Computed values

Compound & Symmetry & Functional & Formation energy [eV per atom] \\
\hline
cubic La1 O6 Ru1 Sr1 Zn1 & No. 216 & r²SCAN & -2.34 \\
orthorhombic Fe1 Li2 O4 Si1 & No. 31 & r²SCAN & -2.38 \\
orthorhombic Ca1 Ga2 Ir2 & No. 70 & r²SCAN & -0.66 \\
monoclinic Au3 P7 Sn1 & No. 11 & r²SCAN & -0.14 \\